According to r2SCAN, without spin-orbit coupling, over all directions, TlIn3S5 (space group C2/m) has an electron effective mass m* of 0.74 m_e. At the HSE06 with spin-orbit coupling where it matters, over all directions level, ordered MgSn0.5Ge0.5P2 (space group I-4) (carriers: electrons) shows an electron effective mass m* of 0.43 m_e. At the HSE06 with spin-orbit coupling where it matters, over all directions level, ordered CuIn0.4Ga0.5Al0.1S2 (space group I-4) (carriers: electrons) shows an electron effective mass m* of 0.20 m_e.